Calculated properties

hafnium oxide (No. 29), rhenium-on-hafnium substitution (Re_Hf) | DD-RSH-CAM | ZPL of the conduction-band-to-defect transition (initial charge state +1) 3.66 eV | relaxation energy E_rel (electron capture, initial charge +1) 1.80 eV | average vibrational quantum for electron capture by a centre of charge +1 64 meV | lower bound on the electron–phonon coupling strength (Huang–Rhys S) for electron capture at defect charge +1 28.1 | classical nonradiative multiphonon (NMP) barrier for electron capture in charge state +1 0.48 eV | emission peak energy for radiative electron capture in charge state +1 1.85 eV
L12 LaPd3, r2SCAN structure | HSE06 + Boltzmann transport with a constant relaxation time (remark: the same calculation in r2SCAN missed its lab check on Hall coefficients for a constant mean free path) | ordinary low-field Hall coefficient R_H at 295 K (negative for electrons) 0.886 ×10⁻¹⁰ m³/C
titanium monosilicide (No. 62), interstitial hydrogen atom (H_i), under 1 bar of H2, if no compound forms | r2SCAN+rVV10 on rescaled r2SCAN geometries (remark: not checked against measurements) | log10 of the hydrogen solubility (atoms per host atom) at 100 °C -6.0 | log10 of the hydrogen solubility (atoms per host atom) at 400 °C -5.0 | log10 of the hydrogen solubility (atoms per host atom) at 800 °C -4.5
amorphous InGaZnO4 (cooled at 3 K/ps), O atom (bonded to 2 Ga and 2 Zn; 2.41 Å from the defect) at interstitial H (charge -1; as H on metal; nearest metals Ga at 1.6 Å, Zn at 2.0 Å, Zn at 2.4 Å, Ga at 3.1 Å and Zn at 3.1 Å) | DFT-r2SCAN (remark: such values missed their lab check; a learned potential made the glass; usually not the lowest form at this charge) | ¹⁷O quadrupole coupling C_Q (eQV_zz/h) 5.07 MHz | asymmetry parameter of the nuclear quadrupole interaction 0.61
YCu (Pm-3m), r2SCAN structure | HSE06 + Boltzmann transport with a constant mean free path (remark: the same calculation in r2SCAN missed its lab check) | ordinary low-field Hall coefficient R_H at 295 K (negative for electrons) 1.19 ×10⁻¹⁰ m³/C
gas-phase dissociative ionization e⁻ + AlMe2(StBu) → AlMe(StBu) + CH3⁺ + 2 e⁻ | r2SCAN-D4//ωB97X-D3(BJ) (remark: not checked against measurements) | 0 K thermochemical threshold energy 13.33 eV
second activated complex formed as Cl⁻ breaks the Al–N bond of Al(OH)2(H2O)-NHAl(OH)2(H2O) (a cluster mimicking AlN) in aqueous solution, 3 further explicit waters, etchant at 1 mol/L, a path on which the metal first binds the new group; at this point: Al-N breaks | B3LYP-D4/C-PCM | distance between the central Al and the leaving N 2.939 Å | imag. freq. (abs. value) 98 1/cm
alpha-quartz silica, osmium-on-silicon substitution (Os_Si), net spin 3 μB at charge -1 and 2 μB at charge -2, in a metastable form at charge -2 | DFT-HSE06 (remark: such energies were too low in their lab check) | E_opt (vertical), electron photoionization to the conduction band from charge -2 1.69 eV | vertical emission energy for radiative hole capture at charge state -2 6.13 eV
amorphous TiO2 with 4.1 OH per nm², reaction C3H9OSi* + H2 → C3H10OSi + H* at a full inhibitor layer of (dimethylamino)trimethylsilane (bound by SiMe3(NMe2) + H* → SiC3H9* + C2H7N; 3.4 per nm²), 1.46 nm² cell | r2SCAN+rVV10 (remark: this method missed its lab check on layers' densities and losses; one patch of a glass that a learned potential made) | reaction barrier from the adsorbed state 1.70 eV | ΔE_TS (vs. separated reactants) 1.61 eV | adsorbed-product state energy with respect to the isolated reactants 1.56 eV | ΔE_rxn (separated reactants → separated products) 2.17 eV | ΔE_des (gaseous product) 0.62 eV
isolated Cu adatom on Cu(100) with 0.25 ML of W substituted into the surface layer | transition-state theory on r2SCAN+rVV10 with PBEsol's prefactor (remark: not checked against measurements; the added element's arrangement is assumed) | adatom hop rate per path along the easy diffusion direction at 25 °C 4800 s⁻¹ | adatom hop rate per path along the easy diffusion direction at 100 °C 290000 s⁻¹ | adatom hop rate per path along the easy diffusion direction at 250 °C 3.2e+07 s⁻¹ | adatom hop rate per path along the easy diffusion direction at 400 °C 4.3e+08 s⁻¹
bare Ru(0001), reaction MoCl5 → MoCl5* (between the inhibitors) at a full inhibitor layer of acetylacetone (enol) (bound by Hacac → C5H7O2* + ½ H2; 2.5 per nm²), 1.57 nm² cell, gas at 10 Pa | transition-state theory on rev-vdW-DF2//r2SCAN+rVV10 (remark: not checked against measurements; from a constrained structure, not a true saddle; the adsorbed precursor is ionized, so this holds only at about one per cell; the inhibitors move aside, over an unknown barrier; the top may be a constrained point on the way into the layer; with estimated vibrations) | base-10 logarithm of the unimolecular rate constant from the adsorbed state in s⁻¹ at 400 °C 6.8
zirconium nitride (No. 225), silicon-on-zirconium substitution (Si_Zr), rich limits set by the pure elements or spontaneous vacancies, ignoring other compounds | optB86b-vdW on r2SCAN geometries (remark: not checked against measurements) | heat of solution of bulk silicon at the Zr-rich limit 4.42 eV | heat of solution of bulk silicon at the N-rich limit 1.60 eV
bare W(110), tris(dimethylamino)silane adsorbed, 1.13 nm² cell | r2SCAN+rVV10 | adsorption energy for molecular (undissociated) adsorption, negative if favorable -2.29 eV
clean Ga-adatom GaN(0001)-(2×2) surface, neutral P atom on N's site, 1.05 nm² cell | HSE06-D3(BJ)//r2SCAN+rVV10 (remark: r2SCAN+rVV10 missed its lab check) | energy change on moving the atom from the sixth layer to the second layer -1.27 eV
4H-SiC (P63mc) with Ga on 2.78% of the Si sites (1.3×10²¹ cm⁻³), periodic array of neutral dopants, site beside 4 C (hexagonal), at the undoped r2SCAN lattice, site symmetry 3m, no spin-orbit coupling | HSE06 on r2SCAN geometries (remark: this method missed its lab check; another form is close in energy, and other methods may prefer it; the mass is rough, as the band is strongly mixed) | optical effective mass of the valence-band holes 1.04 mₑ | bare free-carrier plasmon energy 1.34 eV
reaction Mo(OH)3(g) + e⁻ → Mo(OH)2⁻(g) + OH(g) | r2SCAN-D4//ωB97X-D3(BJ) (remark: not checked against measurements) | 0 K thermochemical threshold energy 3.88 eV
gaseous NbF4, name: niobium tetrafluoride | ωB97M-V without VV10//ωB97X-D3(BJ) | total dipole moment 0.01 D
silicon (No. 227), γ-line for a rigid shift of 1/2[1-10] on the (111) plane, in the shuffle set, under 2% tensile biaxial strain in the plane | DFT-r2SCAN (remark: not checked against measurements) | unstable stacking energy, atoms relaxed laterally as well as along the fault normal 1825 mJ/m² | fraction of the full slip at which the generalized stacking fault energy peaks, also relaxed laterally 0.5
vacant O site near the boundary between a nitrided SiO2 film and the polar faces of the 4H polytype of SiC, 0.4 Å into the amorphous SiO2 from interface 1, the Si face, (0001), of 4H-SiC against nitrided SiO2, total charge 0, reaction: Si-Si + H2O → Si-OH + H-Si | HISS (remark: one path at one site in one model; may include a change elsewhere in the stack; not checked against measurements) | initial-state energy relative to the isolated neutral site and gas-phase H2O -0.10 eV | energy of the transition state with respect to the neutral site plus free H2O 0.97 eV | final-state energy relative to the isolated neutral site and gas-phase H2O -1.12 eV
β-Si3N4(0001) with NH2 and NH coverages of 6.0 and 6.0 nm⁻², band of the antisymmetric N-H stretch of weakly hydrogen-bonded NH2 bonded to Si (7 modes per cell) at the reacting site before the step N-H* + MoCl5 → N-MoCl4* + HCl, 1.5 nm² cell | rev-vdW-DF2 (remark: such values missed their lab check in r2SCAN+rVV10) | harmonic vibrational frequency (intensity-weighted average) 3491 1/cm
bare TiN(100), bis(cyclopentadienyl)ruthenium adsorbed on a full inhibitor layer of acetylacetone (enol) (bound by Hacac → C5H7O2* + ½ H2; 3.4 per nm²), less one molecule per cell,, 1.78 nm² cell | transition-state theory on optB88-vdW//r2SCAN+rVV10 (remark: not checked against measurements; with estimated vibrations) | Arrhenius activation energy for molecular desorption (250 °C) 0.57 eV | lg(k_des/s⁻¹), molecular desorption, T = 150 °C 9.5 | lg(k_des/s⁻¹), molecular desorption, T = 250 °C 10.8 | lg(k_des/s⁻¹), molecular desorption, T = 350 °C 11.7
the gas-phase reaction Al(tBu)Cl2 → AlHCl2 + Me2C=CH2 | CCSD(T)//PBE0-D3(BJ) (remark: the same calculation in ωB97M-V missed its lab check) | Δ‡H at 298 K (one step) 153.9 kJ mol⁻¹
bare RuAl (110) substrate, O atom (bonded to H and Si, and to Ru of the surface) of intact adsorbed SiMe3(OH), coverage 1.00 per nm² | r2SCAN ΔSCF on r2SCAN+rVV10 geometries (remark: its lab check passed, but had no case like this) | BE(O 1s) relative to the Fermi edge with single-line experimental calibration 532.69 eV
Ruddlesden-Popper Sr5Ti4O13, (001) film at -2% biaxial strain, space group Ccce, the ideal Ruddlesden-Popper cell's axes a ≤ b | DFT (LDA) (remark: the same calculation in r2SCAN+rVV10 missed its lab check; r2SCAN+rVV10 missed a lab check of how strain shifts anatase's soft mode) | soft-mode frequency (E ∥ a) 137 1/cm | soft-mode frequency (E ∥ b) 137 1/cm | soft-mode wavenumber along c 195 1/cm | soft-mode share of the a-axis lattice permittivity 0.18 | fraction of the b-axis ionic permittivity due to the soft mode 0.18 | relative contribution of the soft mode to the lattice dielectric constant along c 0.79
gaseous SnCl2(OMe), name: dichloro(methoxo)tin | ωB97M-V//ωB97X-D3(BJ) (remark: not checked against measurements) | vertical ionization energy 9.27 eV | adiabatic ionisation potential (AIP) 8.33 eV | vertical electron affinity (VEA) 2.97 eV | EA (adiabatic) 3.83 eV | VDE (anion) 4.42 eV
activated complex in the gas-phase reaction between HfCl4 and Si(CH3)(OSiH3)3 yielding Hf(CH3)Cl3 and SiCl(OSiH3)3, singlet path; second reactant: a molecular model of a methyl; surface modeled: a low-k organosilicate | ωB97X-D3(BJ) (remark: another of the model's groups binds in the highest saddle, which may lie too low) | unsigned imaginary frequency ν_i 144 1/cm | r_Hf–Si (extra reactant–reactant bond) 2.93 Å | MBO of the extra Hf–Si bond between the two reactants 0.12 | r_Hf–O (extra reactant–reactant bond) 2.25 Å | MBO of the extra Hf–O bond between the two reactants 0.35 | net Hirshfeld charge on the first reactant moiety -0.03 e
gaseous RuO3F, name: fluorotrioxoruthenium | binary-encounter-Bethe (BEB) theory on Hartree-Fock orbitals with an ωB97M-V threshold (remark: not checked against measurements; its ionization threshold is unsure; Hartree-Fock's electronic state may differ from DFT's) | total electron-impact ionization cross section at the peak 7.95 Å² | electron ionization (EI) cross-section peak energy 112 eV
3C-SiC (F-43m), interstitial Fe, charge +2, no free-carrier scattering | HSE06 (partly with r2SCAN force constants) + T-matrix and Boltzmann transport (remark: the same calculation in r2SCAN missed its lab check on dopants that give free carriers; the defect's scattering is probably a little low; may not be converged in the phonon mesh) | defect concentration n_d that lowers κ_L by 10% at 300 K 6.7e+18 cm^-3 | defect concentration n_d that lowers κ_L by 50% at 300 K 9.6e+19 cm^-3
freestanding (10-10)-oriented film of wurtzite ZnO (P63mc, 6 cation layers thick), 2×1 cell, with 3 H2O taken up on each face per 34 Å² cell | r2SCAN+rVV10 (remark: not checked against measurements) | Δd_1,2/d_bulk (cation layers counted from the surface, average of both surfaces) 0.3 % | Δd_2,3/d_bulk (cation layers counted from the surface, average of both surfaces) 0.1 % | Δd_3,4/d_bulk (cation layers counted from the surface, average of both surfaces) 0.0 %
surface step CH3C(C)O* + O* → CH2C(C)O* + OH* on the (110) face of molybdenum | r2SCAN+rVV10//rev-vdW-DF2 (remark: not checked against measurements) | reaction energy E_rxn, non-interacting separate adsorbates 0.85 eV
reaction HfBr* → Hf* + Br* on Si-terminated HfSi(210) (axes b < c < a) | RPBE//rev-vdW-DF2 | transition-state energy relative to the adsorbed reactant 1.07 eV
Lu6MoSb2 (No. 189), r2SCAN structure | DFT-r2SCAN (remark: without dispersion, so weakly bound layers or chains may lie too far apart) | ⟨v_F⟩ 2.51 ×10⁵ m/s